Simulation summary

Within DFT-HSE06, O vacancy near the amorphous La2O3/amorphous SiO2 interface (5.8 Å deep in the a-SiO2 layer measured from interface 2, bonded to 2 Si) (remark: one site in one model; shallow levels aren't counted; includes a wider rearrangement of the stack) is found to have an equilibrium charge state for EF = E_VBM of a-La2O3 of 2 e and a defect charge state with the Fermi level at the conduction band edge of amorphous La2O3 of 0.00 e.